DFT results

Ti<sub>3</sub>Nb<sub>3</sub>Al<sub>2</sub>C<sub>4</sub> [P-3m1]; r²SCAN; electronic density of states near the Fermi level (within about 0.4 eV) 0.301 states/eV per atom
Nb3MoS8 [P-6m2]; LDA (remark: doubtful); electronic density of states near the Fermi level (within about 0.4 eV) 0.529 states/eV per atom
BaPb<sub>3</sub> [R-3m], +2.25% shear strain between [0001] and [11-20]; LDA; electronic density of states near the Fermi level (within about 0.4 eV) 0.513 states/eV per atom
W3MoSe2Te6 [Pm]; PBE+D3(BJ); electronic density of states near the Fermi level (within about 0.4 eV) 0.292 states/eV per atom